Calculated properties

HSE06 ΔSCF on r²SCAN+rVV10 geometries run on pristine GaAs(110), C atom (bonded to 3 H and N; C-N 1.47 Å; one of 2 alike) of intact adsorbed Sn(NMe2)4, at a coverage of 0.74/nm² (remark: not checked against measurements; partly dissociated, with a bond stretched by over 18%) finished: core-level C 1s binding-energy shift (relative to C bonded to 3 H and N in gaseous Sn(NMe2)4) = -0.90 eV
HSE06 at r²SCAN's lattice run on theta-Al2O3, gallium–nitrogen complex (Ga_Al–N_O), charge -1, at a 4-fold site of O, Cs symmetry, atom: the defect's N, with 1 Ga and 3 Al as neighbours finished: single-atom (Einstein) wavenumber (stiffest axis, with all other atoms held) = 868 cm-1
CCSD(T)//ωB97X-D3(BJ) run on the gas-phase dissociation WF5(NH2) → WF5 + NH2 (remark: not checked against measurements) finished: bond dissociation energy at 0 K = 3.38 eV
HSE06 run on N substituting for O near the a-Al2O3/a-InGa3Zn2O8 interface, 1.2 Å from interface 1 in a-Al2O3, coordinated by 2 Al and 1 Ga (remark: one site in one model; this method missed its lab check) finished: isotropic N-14 hyperfine coupling of the atom with the most spin (charge state +4) = 17.2 MHz
RPBE-D3//r²SCAN+rVV10 run on RuCp2 adsorbed on amorphous Ta2O5 with 4.7 OH per nm², molecularly adsorbed at 0.79 per nm² (remark: not checked against measurements; one small patch, and a learned potential made the glass; the surface is metastable, as it has a lower form) finished: adsorption energy (negative if bound) = -1.10 eV
DD-PBE0 on HSE06 geometries run on MgO, substitutional silver impurity at the magnesium site, charge +2, spin 1/2, about D4h symmetry, nucleus: Mg with 6 O at 2.05 to 2.17 Å, 3.03 Å from the atom with the most spin, mean of 8 alike (remark: the sign means little, as η is near 1) finished: quadrupole coupling eQVzz/h of ²⁵Mg = -2.14 MHz
PBEsol run on HfN (space group Fm-3m), randomly placed W atoms on Hf sites, 12.0 per 100 lattice sites, or 24% of the Hf sites finished: density of states at the Fermi level = 0.26 states/(eV atom)
rev-vdW-DF2 run on the reaction NH2NH* → NH2N* + H* on Pt(111) (remark: not checked against measurements) finished: reaction energy (each species adsorbed separately) = 0.12 eV
HSE06 on r²SCAN geometries run on amorphous Ga-Zn oxide (Ga:Zn = 5:1), O atom (bonded to 3 Ga at 1.85 to 2.00 Å), defect-free, quenched sample 4 (remark: such values missed their lab check; a learned potential made the glass) finished: quadrupole coupling C_Q of ¹⁷O = 4.38 MHz
PBEsol (partly with r²SCAN force constants) + T-matrix and Boltzmann transport run on c-In2O3, substitutional calcium impurity at the indium site, In(C2) site, q = +1, without phonon-carrier scattering, n_def = 1e20 cm⁻³ (remark: the same calculation in r2SCAN missed its lab check on dopants that give free carriers) finished: lattice thermal conductivity at 300 K (with only the defect's mass change) = 12.4 W/(m K)
r2SCAN run on amorphous 1:1:4 indium-gallium-zinc oxide, In atom (bonded to 4 O; to 5 O without the defect; 2.14 Å from the defect) at an O vacancy (charge 0; the missing O was bonded to 1 In, 1 Ga and 2 Zn; nearest metals Ga at 1.6 Å, Zn at 1.7 Å, In at 2.1 Å, Zn at 2.6 Å and Ga at 3.3 Å) (remark: such values missed their lab check, which had only other elements; a learned potential made the glass) finished: quadrupole coupling C_Q of ¹¹⁵In = 226 MHz, field-gradient asymmetry η = 0.60
rev-vdW-DF2 + harmonic transition-state theory run on inward diffusion of N at the Mo(100) surface, the most weakly bound atom of an adsorbed layer of 5.0 N atoms/nm² (4 per cell), with the others left on the surface, from its most stable site up to 2.15 Å deep to that 2.15 to 4.3 Å deep (remark: not checked against measurements) finished: log10 of the rate constant in s⁻¹ (200 °C) = -5.5, log10 of the rate constant in s⁻¹ (300 °C) = -2.3, log10 of the rate constant in s⁻¹ (400 °C) = 0.0
DD-RSH-CAM run on α-As2Se3, argon in an interstitial position (remark: the carriers may be the host's own; a lower state may be missing; this method missed its lab check) finished: lowest stable charge = -2 e
r²SCAN on r²SCAN+rVV10 geometries run on bare β-Si3N4(10-10), surface Si atom (bonded to 3 N; 0.1 Å below the adsorbate-free surface's top heavy atom) beside intact adsorbed O3, coverage 0.76 per nm² (remark: a bond of the surface opens) finished: Bader charge of Si (ground state) = 2.96 e, Bader charge of Si (with the core hole, counting its charge) = 2.78 e
B2GP-PLYP-D3(BJ)//ωB97X-D3(BJ) run on gaseous Hf(iPr)(NMe2)3, name: tris(dimethylamido)(isopropyl)hafnium (remark: not checked against measurements; the ion is at best metastable) finished: adiabatic electron affinity = -0.70 eV, anion vertical detachment energy = 0.24 eV
r²SCAN ΔSCF on r²SCAN+rVV10 geometries run on fluorinated monoclinic HfO2(001) with 7.6 × 10¹⁴ bridging F atoms/cm², O atom (bonded to Ru, and to Hf of the surface) of intact adsorbed RuO4, at a coverage of 0.95/nm² (remark: its lab check passed, but had no case like this; one of several forms of this termination; the surface is metastable, as it has a lower form) finished: initial-state part of the O 1s shift (relative to the substrate's own line) = 2.33 eV
r2SCAN run on ZnS in the cubic F-43m structure with 6.25% of the S atoms replaced by I (1.6×10²¹ cm⁻³), non-SOC calculation, ordered array of neutral impurities, host at its undoped r2SCAN lattice constants (remark: not checked against measurements) finished: number of free electrons per dopant = 1
optB88-vdW//rev-vdW-DF2 run on CH3NH on (110)-oriented tetragonal MoSi2 with a mixed Mo/Si terminating layer (remark: the same calculation in rev-vdW-DF2 missed its lab check) finished: formation energy (against CH4(g), NH3(g) and H2(g)) = 0.00 eV
DD-RSH-CAM run on anatase TiO2 (space group I41/amd), substitutional calcium impurity at the titanium site finished: transition level above valence band (+1/0) = 1.51 eV, transition level below conduction band (+1/0) = 3.15 eV
ωB97M-V/C-PCM//B3LYP-D4 run on aq. HO2⁻ oxidation of SiF3-GeH3 (Si-Ge bond, cluster model for SiGe), 3 additional explicit water molecules, 1 M etchant, stepwise oxidation, alternative to the lowest pathway found (remark: this method missed its lab check; rough, as a constrained structure stands in for a saddle; ωB97M-V's barriers for Ge and SiGe are far above those from measured etch rates) finished: Gibbs energy barrier at 25 °C (largest rise from the reactants or any minimum reached first) = 61.1 kJ/mol
HSE06 on r²SCAN geometries run on amorphous In-Ga oxide (In:Ga = 2:1), H atom (neighbours Ga at 1.75 Å (which has 4 O), Ga at 1.77 Å (4 O); nearest O at 2.56 and 2.69 Å) at an O vacancy holding two H (charge +2; as one H on metal and a hydroxyl; the missing O was bonded to 1 In and 2 Ga; nearest metals Ga at 1.8 Å, Ga at 2.0 Å, In at 2.6 Å, In at 3.3 Å and In at 3.3 Å) (remark: such values missed their lab check, which had only other elements; a learned potential made the glass; includes a lasting rearrangement of the glass) finished: quadrupole coupling C_Q of ²H = 0.076 MHz, field-gradient asymmetry η = 0.08
LAK on r²SCAN geometries run on amorphous In-Ga-Zn oxide (In:Ga:Zn = 5:1:3), O atom (bonded to 3 In and 1 Ga; 3.26 Å from the defect) at interstitial H (charge +1; as a hydroxyl; nearest metals In at 2.6 Å, In at 2.6 Å, In at 2.7 Å, In at 2.7 Å and In at 2.8 Å) (remark: such values missed their lab check; a learned potential made the glass) finished: quadrupole coupling C_Q of ¹⁷O = -2.32 MHz
PBEsol on r²SCAN geometries run on gold interstitial in amorphous Ta40W35Si25, relaxed from the largest voids, site-averaged (remark: not checked against measurements; a learned potential made the glass; the glass settled further at some sites) finished: solution energy (against bulk Au) = 1.03 eV
r²SCAN+rVV10 run on bare Al(111), O atom (in CO; bonded to C) of the adsorbed product of the step W(CO)6 → W(CO)5* + CO*, coverage 0.91 per nm² (remark: the product may have lower forms) finished: bond length O-C = 1.14 Å, height above the adsorbate-free surface's top heavy atom = 3.2 Å
HSE06 (relaxed in HSE06) + transition-state theory with r²SCAN prefactors run on an O vacancy in amorphous In-Ga-Zn oxide (In:Ga:Zn = 1:1:2), mean over sites (remark: a learned potential made the glass; not checked against measurements) finished: log10 of the lowest-barrier hop's rate per second (charge +2, the vacancy moves, at 100 °C) = 4.2
r²SCAN+rVV10//rev-vdW-DF2 run on decomposition of SiH4* to SiH3* + H* over silicon-terminated NiSi2(111) with preadsorbed nickel (15.6 atoms/nm²), slab area 1.15 × 10⁻¹⁴ cm² per cell (remark: the same calculation in rev-vdW-DF2 missed its lab check on clean surfaces' barriers) finished: activation barrier from the adsorbed reactant = 0.19 eV, reverse activation barrier from the separately adsorbed products = 0.42 eV, energy of the transition state relative to the gas-phase reactant = -1.82 eV
r2SCAN run on amorphous 1:3:6 indium-gallium-zinc oxide, O atom (bonded to 1 Ga and 2 Zn; 3.33 Å from the defect) at an O vacancy (charge 0; the missing O was bonded to 1 Ga and 3 Zn; nearest metals Ga at 1.6 Å, Zn at 1.7 Å, Zn at 1.8 Å, Zn at 2.7 Å and Zn at 3.0 Å) (remark: not checked against measurements; a learned potential made the glass; with the core hole its sign may differ) finished: initial-state O 1s binding-energy shift (relative to its element's mean in the defect-free film) = 0.11 eV, initial-state O 1s binding-energy shift (relative to the same atom without the defect) = -0.09 eV
rev-vdW-DF2 run on CH overlayer on Rh(100), slab area 1.16 × 10⁻¹⁴ cm² per cell finished: mean formation energy per adsorbate (0.9 per nm², against CH4(g) and H2(g)) = 0.31 eV, mean formation energy per adsorbate (3.4 per nm², against CH4(g) and H2(g)) = 0.30 eV, mean formation energy per adsorbate (5.2 per nm², against CH4(g) and H2(g)) = 0.33 eV, mean formation energy per adsorbate (6.9 per nm², against CH4(g) and H2(g)) = 0.36 eV, mean formation energy per adsorbate (7.7 per nm², against CH4(g) and H2(g)) = 0.47 eV, mean formation energy per adsorbate (8.6 per nm², against CH4(g) and H2(g)) = 0.56 eV
HSE06 on r²SCAN geometries run on amorphous GaZnO_x (Ga/Zn = 1/5), Zn atom (bonded to 4 O at 1.87 to 2.11 Å), quenched, defect-free, sample ID 5 (remark: such values missed their lab check; a learned potential made the glass) finished: quadrupole coupling C_Q of ⁶⁷Zn = 24.9 MHz
ωB97X-D3(BJ) run on gaseous SiHBr(CH3)2 finished: dipole moment = 2.36 D
PBEsol ΔSCF on r²SCAN+rVV10 geometries run on fully CH3-functionalized Si(111), one CH3 per top-layer atom, Xe atom (no bond to the surface) of reacted XeF2 (split into Xe (with no bond to the surface), CH3F (with CH3 from the slab, with no bond to the surface) and F (on Si)), at a coverage of 0.87/nm² (remark: its lab check passed, but had no case like this; other products may be lower) finished: core-level Xe 3d5/2 binding energy (from the vacuum level of the adsorbate-free surface, calibrated to one measured line) = 675.28 eV
LAK ΔSCF on r²SCAN geometries run on amorphous GaZnO_x (Ga/Zn = 1/2), O atom (neighbours Zn at 1.86 Å (which has 2 O), Zn at 1.90 Å (4 O), Zn at 2.05 Å (4 O), Zn at 2.10 Å (4 O); 2.67 Å from the defect) at an O vacancy (charge 0; the missing O was bonded to 1 Ga and 3 Zn; nearest metals Zn at 1.4 Å, Ga at 1.7 Å, Zn at 2.5 Å, Zn at 2.7 Å and Zn at 2.8 Å) (remark: not checked against measurements; a learned potential made the glass) finished: core-level O 1s binding-energy shift (relative to its element's mean in the defect-free film) = -0.18 eV